{"compound": "MnP-type zirconium monotelluride", "system": "+1% strain applied along the [100] axis", "method": "PBE", "first-shell Zr bond distance (max.) [Å]": 3.247, "average lateral strain [%]": -0.404}
{"compound": "ZrHfO₄ (zirconium hafnium oxide)", "space_group": "Cmmm", "method": "rev-vdW-DF2", "theoretical direct band gap [eV]": 3.675}